orthorhombic Ba2Mn2FeCoP4 [C222]; PBEsol+DMFT; maximum dynamically screened moment of a d shell in the paramagnetic state: 0.679 μ_B; instantaneous d-shell moment (maximum over sites): 2.060 μ_B; QP mass enhancement: 1.565
cubic YTiIrZn [F-43m], with the lattice vectors of YScIrZn; PBEsol+DMFT; maximum dynamically screened moment of a d shell in the paramagnetic state: 0.327 μ_B; instantaneous d-shell moment (maximum over sites): 1.686 μ_B; QP mass enhancement: 1.229
alpha-Sr2VO4 [I4/mmm], (001)-plane biaxial strain: +3%; PBEsol+DMFT; maximum dynamically screened moment of a d shell in the paramagnetic state: 0.770 μ_B; instantaneous d-shell moment (maximum over sites): 1.567 μ_B; QP mass enhancement: 2.246
TiTa2 [I4/mmm]; PBEsol+DMFT; maximum dynamically screened moment of a d shell in the paramagnetic state: 0.272 μ_B; instantaneous d-shell moment (maximum over sites): 1.632 μ_B; QP mass enhancement: 1.098
cubic TiRuAl2 [Fm-3m], with the lattice vectors of TiAgAl2; PBEsol+DMFT; maximum dynamically screened moment of a d shell in the paramagnetic state: 0.516 μ_B; instantaneous d-shell moment (maximum over sites): 1.693 μ_B; QP mass enhancement: 1.352
tetragonal Ru5Ni [P4/mmm]; PBEsol+DMFT; maximum dynamically screened moment of a d shell in the paramagnetic state: 0.171 μ_B; instantaneous d-shell moment (maximum over sites): 1.593 μ_B; QP mass enhancement: 1.315
monoclinic BaCoS2O8 [C2/m]; PBEsol+DMFT; maximum dynamically screened moment of a d shell in the paramagnetic state: 2.883 μ_B; instantaneous d-shell moment (maximum over sites): 2.904 μ_B
monoclinic Pd3AgAuSn [Pm]; PBEsol+DMFT; maximum dynamically screened moment of a d shell in the paramagnetic state: 0.010 μ_B; instantaneous d-shell moment (maximum over sites): 0.650 μ_B; QP mass enhancement: 1.017